Computed values

Calculations on a substitutional S impurity at the N site in LiNH7B (space group Pnma) (in equilibrium with the host's decomposition products) with r²SCAN+rVV10 with HSE06 band edges yield a formation energy with Fermi level at valence band top (charge +1) of -0.18 eV, a formation energy with Fermi level at valence band top (charge 0) of 4.25 eV and a formation energy with Fermi level at valence band top (charge -1) of 7.43 eV.